DFT results

Task: estimate the PBE0-D3(BJ)/SMD//B3LYP-D4 with no outer waters result for the aqueous conversion of [Co(C2H3O2)(OH)(H2O)4]⁺ (octahedral, singlet, ligand bound by 1 carboxyl O) to [Co(C2H3O2)(OH)(H2O)3]⁺ (octahedral, singlet, ligand bound by 2 carboxyl O) (balanced by liquid water; ligand, in any protonation state: acetate) (remark: not checked against measurements).
Answer: ΔG°(25 °C) 9.5 kJ mol⁻¹

Task: estimate the PBE0-D3(BJ)/SMD//B3LYP-D4 with no outer waters result for the aqueous conversion of [V(NH2OH)(H2O)5]³⁺ (octahedral, triplet, ligand bound by 1 O on N, protonated at amine N) to [V(NH2OH)(H2O)6]³⁺ (capped trigonal prismatic, triplet, ligand bound by 1 O on N, protonated at amine N) (balanced by liquid water; ligand, in any protonation state: hydroxylamine) (remark: not checked against measurements).
Answer: ΔG°(25 °C) 42.4 kJ mol⁻¹

Q: What does PBE0-D3(BJ)/SMD//B3LYP-D4 with no outer waters give for the aqueous conversion of [WF3(OH)2(H2O)]⁻ (octahedral, triplet) to [WOF3(H2O)2]⁻ (octahedral, singlet) (balancing H2O in the liquid state) (remark: not checked against measurements; a species may have a lower form)?
A: The ΔG°(25 °C) is 63.8 kJ mol⁻¹.

Q: What does PBE0-D3(BJ)/SMD//B3LYP-D4 with no outer waters give for the aqueous conversion of [MoO(C6H4O2)(OH)(H2O)] (distorted trigonal bipyramidal, doublet, ligand bound by 2 phenolic O) to [MoO(C6H4O2)(OH)(H2O)2] (octahedral, doublet, ligand bound by 2 phenolic O) (balanced by liquid water; ligand, in any protonation state: catecholate) (remark: not checked against measurements)?
A: The ΔG°(25 °C) is 10.3 kJ mol⁻¹.